Computed values

Cu₃Hg₂Ir [R3̄m]; BEEF-vdW; DOS within ~0.4 eV of EF: 0.446 states/eV per atom
Ti3Ta [Cmcm], on the lattice of Ti3V; WC; DOS within ~0.2 eV of EF: 1.240 states/eV per atom